orthorhombic Cu2MnSnSe4 (copper manganese tin selenide) [Pmm2, no. 25] by DFT (PBE) -> mass per unit volume 5.256 g/cm^3, average nearest-neighbour interatomic distance 2.465 Å; vs observed: Cu2MnSnSe4 (tetragonal, I-42m): density 5.42 g/cm³ (X-ray density)
monoclinic AlCd2Cu [Pm, no. 6] by DFT (PBEsol) -> mass per unit volume 7.449 g/cm^3, average nearest-neighbour interatomic distance 2.596 Å, a 6.763 Å, unit cell dimension b 3.032 Å, cell parameter along the c axis 6.860 Å, lattice angle β of the conventional cell 91.82 deg
orthorhombic AsTaO4 [Cmcm, no. 63] by DFT (PBE) -> mass per unit volume 6.353 g/cm^3, average nearest-neighbour interatomic distance 1.894 Å, a 7.154 Å, unit cell dimension b 7.528 Å, cell parameter along the c axis 6.209 Å, avg. NN distance at the Ta site (6 neighbors) 2.012 Å
2H-NbTe2 [P63/mmc] by r2SCAN+D3(BJ) -> mass per unit volume 7.085 g/cm^3, average nearest-neighbour interatomic distance 2.797 Å, a 3.681 Å, cell parameter along the c axis 13.91 Å, avg. NN distance at the Te site (3 neighbors) 2.797 Å; vs observed: NbTe2 (hexagonal): density 7.6 g/cm³ (298 K)
monoclinic AlGa2LuO6 [Cm, no. 8] by DFT (PBE) -> mass per unit volume 6.158 g/cm^3, average nearest-neighbour interatomic distance 1.875 Å, unit cell dimension b 3.168 Å, cell parameter along the c axis 5.974 Å, lattice angle β of the conventional cell 102.7 deg, avg. NN distance at the Lu site (6 neighbors) 2.190 Å
NbP [Fm-3m] by DFT (PBEsol) -> mass per unit volume 6.510 g/cm^3, average nearest-neighbour interatomic distance 2.509 Å, a 5.019 Å, minimum distance from Nb to any other atom 2.509 Å; vs observed: NbP (tetragonal, I41md): density 6.5 g/cm³ (298 K)
TaNbC2 [P-6m2] by DFT (PBE) -> mass per unit volume 9.356 g/cm^3, average nearest-neighbour interatomic distance 2.146 Å, a 3.717 Å, cell parameter along the c axis 4.418 Å, avg. NN distance at the C site (4 neighbors) 2.162 Å
rhombohedral CuAsTe2 [R-3m, no. 166] by r2SCAN meta-GGA -> mass per unit volume 7.088 g/cm^3, average nearest-neighbour interatomic distance 2.814 Å, a 4.029 Å, cell parameter along the c axis 19.69 Å, avg. NN distance at the As site (6 neighbors) 2.915 Å
Y2InN3 [Immm] by DFT (PBEsol) -> mass per unit volume 6.728 g/cm^3, average nearest-neighbour interatomic distance 2.385 Å, a 3.405 Å, unit cell dimension b 4.830 Å, cell parameter along the c axis 10.05 Å, avg. NN distance at the Y site (6 neighbors) 2.394 Å
rock-salt manganese telluride [Fm-3m, no. 225] by DFT (PBE) (remark: not the ground state) -> mass per unit volume 6.405 g/cm^3, average nearest-neighbour interatomic distance 2.871 Å, a 5.742 Å, avg. NN distance at the Mn site (6 neighbors) 2.871 Å; vs observed: a = 6.03 Å (B1, high-temperature modification, stable above 1040 C); MnTe (α, NiAs type, P63/mmc): density 6.14 g/cm³ (from older lattice constants, X-ray lattice constants)
tetragonal SnPbRb2F6 [P4/mmm, no. 123] by r2SCAN meta-GGA -> mass per unit volume 4.753 g/cm^3, average nearest-neighbour interatomic distance 2.544 Å, a 4.748 Å, cell parameter along the c axis 9.467 Å, avg. NN distance at the Rb site (12 neighbors) 3.354 Å
HfSiO4 [F-43m], +1% biaxial strain in the (001) plane by DFT (PBE) -> mass per unit volume 3.193 g/cm^3, average nearest-neighbour interatomic distance 1.687 Å, smallest first-neighbour distance of hafnium 1.940 Å, maximum first-shell bond length around hafnium 1.940 Å, strain component in the direction normal to (001) -1.546 %; vs observed: unstrained HfSiO4 (hafnon, zircon type, I41/amd): density 7 g/cm³